compound; symmetry; theory; remark; E_form [eV atom⁻¹]
monoclinic MgCd2Te3; Cc; r2SCAN+SOC; doubtful: it includes the strain energy of another functional's geometry; -0.72